Simulation summary

PbSnP2 (R3m), +1.5% biaxial strain in the (0001) plane by PBE+D3(BJ) => lowest zone-centre optic mode frequency (negative when imaginary) 35.54 1/cm
AlBN₂ (No. 160), +2% isotropic strain within the (0001) plane by HSE06@PBE => calculated band gap 4.54 eV
NaTlO (No. 186), under biaxial strain of +1% in the (0001) plane, other dimensions fixed by DFT (PBEsol) => m_h* (harmonic average over directions) 1.603 mₑ, strain energy per atom 0.849 meV per atom, average in-plane normal stress (+ tensile, − compressive) 0.886 GPa
BaSrCr₂O₆ (No. 225), in the unit cell of BaSrMo₂O₆ by DFT (PBEsol) => average nearest-neighbor distance 2.160 Å, average distance from the Cr site to its 6 nearest neighbors 1.995 Å
BaSrZr₂O₆ (No. 44) by BLYP => formation energy from the elements -3.64 eV atom⁻¹
GeSbSe (No. 52), +0.75% isotropic strain within the (001) plane by PBE+D3(BJ) => calculated band gap 0.76 eV
Al4HfZrC5 (R3m), at 4.5 GPa by DFT-LDA => unit-cell parameter a 3.280 Å, unit-cell parameter c 40.19 Å, density 5.823 g/cc, average nearest-neighbor distance 2.053 Å, shortest center-to-vertex distance in the Al coordination polyhedron 1.914 Å, maximum first-shell Al–neighbour separation r_max 2.141 Å
CaPb2TeO6 (Fm-3m) by DFT (PBE) => calculated lowest direct band-gap energy E_dir 2.462 eV